Calculated properties

1. In₆P₂AsSb₃ (P3m1): r2SCAN (remark: without LO-TO splitting) highest zone-center phonon 310 cm-1
2. GeBi₄Te₇ (P3̄m1): LDA lowest optical phonon at the zone centre (negative if imaginary) 19.01 cm⁻¹
3. AgAlSSe (I212121): HSE06 formation energy -0.83 eV/atom
4. NbV₂CN₂ (Amm2): PBEsol formation energy -0.92 eV/atom
5. NbPt₂Ag (P4/mmm): rev-vdW-DF2 (remark: doubtful: it includes the strain energy of another functional's geometry) formation energy -0.33 eV/atom
6. Al₃P₂As (I4̄m2): PET-OMat-S (machine-learned potential) lowest optical phonon at the zone centre (negative if imaginary) 102.7 cm⁻¹, mean lattice thermal conductivity at 300 K 43.40 W/(m K), lattice thermal conductivity across the c axis at 300 K 49.42 W/(m K), lattice thermal conductivity along the c axis at 300 K 31.37 W/(m K), mean lattice thermal conductivity at 300 K with a single isotope of each element 43.40 W/(m K)
7. HfZr2CN2 (Immm): PET-OMat-S (machine-learned potential) lowest optical phonon at the zone centre (negative if imaginary) 141.2 cm⁻¹
8. CsLi3Cl4 (Cmmm): HSE06 volume 23.8 Å³/atom